Simulation summary

We ran optB88-vdW on Cu2NiCo (11-20) in #166 (film 6.2 angstroms in thickness) and found that its density of states within about 0.2 eV of the Fermi level is 0.972 states/eV per atom, its spin polarisation near the Fermi level is -59.37 % and its largest spin moment on one atom is 1.794 μB.

When a film with its surfaces parallel to the (10-10) planes of Nb2YB6 (~14 Å slab cut parallel to {11-20} of the hexagonal parent structure, with Cr occupying the outermost Nb sites) is calculated with hybrid DFT (HSE06), the density of states within about 0.2 eV of the Fermi level is 0.223 states/eV per atom, the spin polarisation near the Fermi level is -17.79 % and the largest spin moment on one atom is 3.039 μB.

We ran DFT (r2SCAN) on the (010) surface of VNb2TaO8 in Imm2 (10.2 Å film) (remark: not the ground state) and found that its density of states within about 0.2 eV of the Fermi level is 0.183 states/eV per atom, its spin polarisation near the Fermi level is -13.70 % and its largest spin moment on one atom is 2.113 μB.

We ran hybrid DFT (HSE06) on a film with its surfaces parallel to the (010) planes of SnAg5Au6 (~9 Å slab cut parallel to {11-20} of the hexagonal parent structure, with Pd occupying the outermost Ag sites) (remark: doubtful) and found that its density of states within about 0.2 eV of the Fermi level is 0.277 states/eV per atom.

When Mo5W4Zr (101) in #123 (film 12.4 angstroms in thickness) is calculated with DFT (PBEsol), the density of states within about 0.2 eV of the Fermi level is 0.783 states/eV per atom.

When the (11-20) surface of HfZr2NbN4 in R-3m (6.4 Å film) is calculated with r2SCAN+SOC, the density of states within about 0.2 eV of the Fermi level is 0.479 states/eV per atom.

We ran SG4 on the (101) surface of V6Ga2C in I4/mmm (4.4 Å film) and found that its density of states within about 0.2 eV of the Fermi level is 1.319 states/eV per atom.

When La5As4Bi (110) in #139 (film 6.2 angstroms in thickness) is calculated with rev-vdW-DF2, the density of states within about 0.2 eV of the Fermi level is 0.071 states/eV per atom.